With r²SCAN, we obtain for HfZr₃Al₈ (R3m) an interband ε2 (0.5 eV) of 65, an interband ε2 (0.75 eV) of 46, an interband ε2 (1 eV) of 33, an interband ε2 (1.25 eV) of 30, an interband ε2 (1.5 eV) of 31 and an interband ε2 (2 eV) of 29.

With r²SCAN, we obtain for Au2ZnGa2 (P63/mmc) a calculated band gap of 0.00 eV.

Calculations on Zr₆FeZn₅ (Immm) with r²SCAN yield an elastic constant (C44) of 57.9 GPa, an elastic constant (C55) of 26.0 GPa and an elastic constant (C66) of 61.3 GPa.

With r2SCAN+rVV10, we obtain for PbCdZnCl₆ (P3̄1c) a nearest neighbours (Zn–Cl) of 2.46 Å, a nearest neighbours (Cd–Cl) of 2.62 Å and a nearest neighbours (Pb–Cl) of 2.89 Å.

Calculations on LaZrAsO (P4/nmm) with r²SCAN yield an interband ε2 (0.5 eV) of 19, an interband ε2 (0.75 eV) of 3.9, an interband ε2 (1 eV) of 0.59, an interband ε2 (1.25 eV) of 0.34, an interband ε2 (1.5 eV) of 0.35 and an interband ε2 (2 eV) of 3.5.

With r²SCAN, we obtain for Ti2PtCu (P21/m) a plasma frequency of 2.83 eV, a rms Fermi velocity of 2.94 ×10⁵ m/s, a resistivity times mean free path of 20.1 ×10⁻¹⁶ Ω m², a lowest plasma frequency of 2.40 eV, a highest plasma frequency of 3.45 eV and a resistivity times mean free path along best axis of 14.7 ×10⁻¹⁶ Ω m².

With r²SCAN, we obtain for Y₂SnN (P6₃/mmc) a width of hyperbolic range of 0.00 eV and a mean interband ε2 from 800 to 2500 nm of 26.

Calculations on LiTlS2 (I-42d) with r²SCAN yield a field gradient Vzz (S) of -13.2 ×10²¹ V/m², a field gradient's asymmetry (S) of 0.62, a quadrupole coupling size (S) of 22.2 MHz and a highest NQR line (S) of 11.8 MHz.

With r²SCAN, we obtain for NbPdGa (I4mm) a unscreened plasma energy of free electrons of 4.56 eV, a least unscreened plasma energy over polarisations of 3.98 eV, a lowest plasmon of 16.39 eV, an interband onset of 0.36 eV, a sunlight absorbed by an opaque piece of 44 % and a daylight through a 10 nm film of 22 %.

With r²SCAN, we obtain for RuPdIn2 (P4/mmm) a formation energy of -0.32 eV/atom.

Calculations on ScMgIn (P3m1) with r²SCAN yield a resistivity times mean free path along worst axis of 21.2 ×10⁻¹⁶ Ω m².

Calculations on NiRu₂Ir₃ (P2₁/m) with r²SCAN yield a reflectance (450 nm) of 74 %, a reflectance (550 nm) of 76 %, a reflectance (633 nm) of 77 % and a reflectance (650 nm) of 77 %.

With r²SCAN, we obtain for Ti₃Si (P4₂/n) a mean Bader charge (Ti) of 0.77 e and a mean Bader charge (Si) of -2.30 e.

With r²SCAN, we obtain for Sc₃SiC (Pm3̄m) a wavelength (dip in reflectance) of 420 nm and a reflectance (dip in reflectance) of 39 %.

Calculations on La3Ni2Pt7 (R-3m) with r²SCAN yield a states at the Fermi level per eV per atom of its element (La 5d) of 0.54, a states at the Fermi level per eV per atom of its element (La 4f) of 0.070, a states at the Fermi level per eV per atom of its element (Ni 3d) of 0.55 and a states at the Fermi level per eV per atom of its element (Pt 5d) of 0.27.

With r2SCAN+rVV10, we obtain for FrNaCdS₂ (I4̄m2) an electron mass (in the ab plane) of 0.23 m_e and an electron mass (along c) of 0.26 m_e.